Within DFT (r2SCAN), N at an interstitial site (N_i) in monoclinic ZrO2 in P2_1/c, monoclinic (μ_tot(q = +4) = 1 μB, μ_tot(q = +3) = 0 μB, q = +3 in a metastable atomic configuration) (remark: one charge is never the lowest (negative U); the host also self-traps holes; from an extrapolated curve; such barriers missed their lab check, and real ones can be far lower) is found to have a classical hole capture barrier at charge +3 from the configuration coordinate diagram of 0.38 eV and a nonradiative hole capture barrier in the Marcus approximation, charge state +3 before capture of 0.38 eV. Within HISS, a S–H defect pair (S_O–H_i) in quartz (SiO2) in P3_221, trigonal (μ_tot(q = +2) = 1 μB, μ_tot(q = +1) = 0 μB, q = +1 in a metastable atomic configuration) (remark: the same atoms are lower as another defect; the pair isn't bound at some charges; such barriers missed their lab check, and real ones can be far lower) is found to have a classical hole capture barrier at charge +1 from the configuration coordinate diagram of 0.02 eV and a nonradiative hole capture barrier in the Marcus approximation, charge state +1 before capture of 0.02 eV. A S–H defect pair (S_O–H_i) in beta-Ga2O3 in C2/m, monoclinic (3-coordinate O site, mean O–Ga bond length 1.91 Å, spin-only moments 1 μB (charge +2) and 0 μB (charge +1)) was studied in DFT (r2SCAN) (remark: one charge is never the lowest (negative U); the pair isn't bound at some charges; such barriers missed their lab check, and real ones can be far lower), where its classical electron-capture energy barrier from the crossing of the configuration-coordinate curves, initial charge +2 equals 1.10 eV. Within hybrid DFT (HSE06), Fe substituting for Si (FeSi) in 3C-SiC (N↑ − N↓ equivalent to 4 μB at q = 0 and 5 μB at q = -1) (remark: from an extrapolated curve; such barriers missed their lab check, and real ones can be far lower) is found to have a classical hole capture barrier at charge -1 from the configuration coordinate diagram of 0.48 eV. A C–vacancy defect pair (CO–VO) in alpha-Al2O3 in R-3c, rhombohedral (μ_tot(q = +1) = 1 μB, μ_tot(q = 0) = 0 μB, q = +1 in a metastable atomic configuration) was studied in DFT (r2SCAN) (remark: such barriers missed their lab check, and real ones can be far lower), where its classical electron-capture energy barrier from the crossing of the configuration-coordinate curves, initial charge +1 equals 1.63 eV, its electron capture barrier from Marcus theory (initial charge state +1) equals 1.41 eV, its classical hole capture barrier at charge 0 from the configuration coordinate diagram equals 0.86 eV and its nonradiative hole capture barrier in the Marcus approximation, charge state 0 before capture equals 0.85 eV. A Fe–vacancy defect pair (FeGa–VGa) in wurtzite GaN in P6_3mc, hexagonal (μ_tot(q = -2) = 6 μB, μ_tot(q = -3) = 5 μB, q = -3 in a metastable atomic configuration) was studied in DFT (r2SCAN) (remark: the spin is unsure; a lower electronic state was found; from an extrapolated curve; such barriers missed their lab check, and real ones can be far lower), where its classical hole capture barrier at charge -3 from the configuration coordinate diagram equals 2.27 eV. Within DFT (r2SCAN), an Y–H defect pair (Y_Zr–H_i) in ordered Hf0.5Zr0.5O2 in Pc, monoclinic (μ_tot(q = +1) = 1 μB, μ_tot(q = 0) = 0 μB, q = 0 in a metastable atomic configuration) (remark: the same atoms are lower as another defect; one charge would lose its carrier to a band; from an extrapolated curve; such barriers missed their lab check, and real ones can be far lower) is found to have a classical electron-capture energy barrier from the crossing of the configuration-coordinate curves, initial charge +1 of 1.98 eV. Within DFT (r2SCAN), Ni on La's site in hexagonal La2O3 in P-3m1 (net spin 2 μB at charge -1 and 1 μB at charge -2, in a metastable form at charge -1) (remark: it has rearranged away from the named sites; the host also self-traps holes; such barriers missed their lab check, and real ones can be far lower) is found to have a classical hole capture barrier at charge -2 from the configuration coordinate diagram of 0.60 eV and a nonradiative hole capture barrier in the Marcus approximation, charge state -2 before capture of 0.49 eV. Within DD-r2SCAN, Tc substituting for Ti (TcTi) in antiferrodistortive SrTiO3 (N↑ − N↓ equivalent to 2 μB at q = +1 and 3 μB at q = 0) (remark: the carrier changes its orbital on the way; depends on the cell's size; may include a distortion of the host itself; such barriers missed their lab check, and real ones can be far lower) is found to have a classical electron-capture energy barrier from the crossing of the configuration-coordinate curves, initial charge +1 of 0.30 eV, an electron capture barrier from Marcus theory (initial charge state +1) of 0.30 eV and a nonradiative hole capture barrier in the Marcus approximation, charge state 0 before capture of 0.15 eV. Within DD-r2SCAN, a N–vacancy defect pair (NO–VO) in m-HfO2 (O sites with 3 Hf ligands, mean bond length 2.08 Å, and 3 Hf ligands, mean bond length 2.08 Å, net spin moment 0 μB when the charge is +3 and 1 μB when it is +2, metastable geometry at charge +3) (remark: a lower electronic state was found; one charge is never the lowest (negative U); the carrier changes its orbital on the way; one vibration describes it poorly; from an extrapolated curve; such barriers missed their lab check, and real ones can be far lower) is found to have a classical electron-capture energy barrier from the crossing of the configuration-coordinate curves, initial charge +3 of 0.06 eV. P on O's site in wurtzite ZnO in P63mc (net spin 1 μB at charge 0 and 0 μB at charge -1) was studied in HISS (remark: the carrier changes its orbital on the way; from an extrapolated curve; such barriers missed their lab check, and real ones can be far lower), where its classical hole capture barrier at charge -1 from the configuration coordinate diagram equals 1.00 eV. Within hybrid DFT (HSE06), Bi on Si's site next to interstitial Si in diamond cubic Si in Fd-3m (net spin 0 μB at charge +1 and 1 μB at charge 0, in a metastable form at charge 0) (remark: from an extrapolated curve; such barriers missed their lab check, and real ones can be far lower) is found to have a classical electron-capture energy barrier from the crossing of the configuration-coordinate curves, initial charge +1 of 0.06 eV. Within DD-r2SCAN, a Si–H defect pair (Si_Ge–H_i) in α-Ge (N↑ − N↓ equivalent to 0 μB at q = +1 and 1 μB at q = 0) (remark: one charge is never the lowest (negative U); from an extrapolated curve; such barriers missed their lab check, and real ones can be far lower) is found to have a classical electron-capture energy barrier from the crossing of the configuration-coordinate curves, initial charge +1 of 0.15 eV, an electron capture barrier from Marcus theory (initial charge state +1) of 0.07 eV and a nonradiative hole capture barrier in the Marcus approximation, charge state 0 before capture of 1.85 eV. Rh substituting for Ga (RhGa) in zinc blende GaAs in F-43m, cubic (N↑ − N↓ equivalent to 1 μB at q = +1 and 2 μB at q = 0) was studied in HISS (remark: the spin is unsure; from an extrapolated curve; such barriers missed their lab check, and real ones can be far lower), where its classical electron-capture energy barrier from the crossing of the configuration-coordinate curves, initial charge +1 equals 1.83 eV and its classical hole capture barrier at charge 0 from the configuration coordinate diagram equals 0.07 eV. Within DFT (r2SCAN), Cd substituting for Sn (CdSn) in rutile SnO2 (N↑ − N↓ equivalent to 2 μB at q = 0 and 1 μB at q = -1) (remark: the carrier changes its orbital on the way; from an extrapolated curve; such barriers missed their lab check, and real ones can be far lower) is found to have a classical electron-capture energy barrier from the crossing of the configuration-coordinate curves, initial charge 0 of 0.39 eV. Within DFT (r2SCAN), a Si–vacancy defect pair (SiAl–VN) in wurtzite AlN in P6_3mc, hexagonal (N↑ − N↓ equivalent to 1 μB at q = +1 and 0 μB at q = 0) (remark: such barriers missed their lab check, and real ones can be far lower) is found to have a classical electron-capture energy barrier from the crossing of the configuration-coordinate curves, initial charge +1 of 0.36 eV, an electron capture barrier from Marcus theory (initial charge state +1) of 0.26 eV, a classical hole capture barrier at charge 0 from the configuration coordinate diagram of 1.97 eV and a nonradiative hole capture barrier in the Marcus approximation, charge state 0 before capture of 1.90 eV. Cu on Si's site in Si2N2O in Cmc21 (net spin 4 μB at charge +1 and 3 μB at charge 0) was studied in DFT (r2SCAN) (remark: one charge would lose its carrier to a band; such barriers missed their lab check, and real ones can be far lower), where its classical hole capture barrier at charge 0 from the configuration coordinate diagram equals 0.19 eV. Within hybrid DFT (HSE06), Rh substituting for In (RhIn) in zinc blende InP (N↑ − N↓ equivalent to 0 μB at q = +2 and 1 μB at q = +1) (remark: from an extrapolated curve; such barriers missed their lab check, and real ones can be far lower) is found to have a classical electron-capture energy barrier from the crossing of the configuration-coordinate curves, initial charge +2 of 1.23 eV. Within HISS, a Zn monovacancy (VZn) in sphalerite (ZnS) (N↑ − N↓ equivalent to 1 μB at q = -1 and 0 μB at q = -2) (remark: one charge is never the lowest (negative U); such barriers missed their lab check, and real ones can be far lower) is found to have a classical electron-capture energy barrier from the crossing of the configuration-coordinate curves, initial charge -1 of 2.29 eV and a nonradiative hole capture barrier in the Marcus approximation, charge state -2 before capture of 0.20 eV. Cu substituting for Y (CuY) in cubic Y2O3 (6-coordinate Y site, mean Y–O bond length 2.28 Å, spin-only moments 1 μB (charge -1) and 0 μB (charge -2)) was studied in hybrid DFT (HSE06) (remark: it has rearranged away from the named sites; the host also self-traps holes; such barriers missed their lab check, and real ones can be far lower), where its classical hole capture barrier at charge -2 from the configuration coordinate diagram equals 0.96 eV and its nonradiative hole capture barrier in the Marcus approximation, charge state -2 before capture equals 0.56 eV. Within HISS, Mg on Ge's site in alpha-quartz GeO2 in P3121 (net spin 4 μB at charge +2 and 3 μB at charge +1, in a metastable form at charge +1) (remark: it has rearranged away from the named sites; the same atoms are lower as another defect; the spin is unsure; a real capture probably passes through an excited state; such barriers missed their lab check, and real ones can be far lower) is found to have a classical hole capture barrier at charge +1 from the configuration coordinate diagram of 0.01 eV and a nonradiative hole capture barrier in the Marcus approximation, charge state +1 before capture of 0.00 eV. A W–O defect pair (W_In–O_i) in Ga1 In1 O4 Zn1 in P2/m, monoclinic (cations ordered, In site, first shell of 6 O with mean distance 2.19 Å, m_tot = 0 μB at q = +3 and 1 μB at q = +2, metastable (not lowest-energy) state at q = +2) was studied in DD-r2SCAN (remark: one charge is never the lowest (negative U); from an extrapolated curve; such barriers missed their lab check, and real ones can be far lower), where its classical electron-capture energy barrier from the crossing of the configuration-coordinate curves, initial charge +3 equals 0.04 eV. Pt substituting for Mg (PtMg) in B1 MgO (N↑ − N↓ equivalent to 1 μB at q = -1 and 0 μB at q = -2) was studied in hybrid DFT (HSE06) (remark: the carrier changes its orbital on the way; one vibration describes it poorly; such barriers missed their lab check, and real ones can be far lower), where its classical electron-capture energy barrier from the crossing of the configuration-coordinate curves, initial charge -1 equals 0.36 eV, its electron capture barrier from Marcus theory (initial charge state -1) equals 0.15 eV and its nonradiative hole capture barrier in the Marcus approximation, charge state -2 before capture equals 1.26 eV.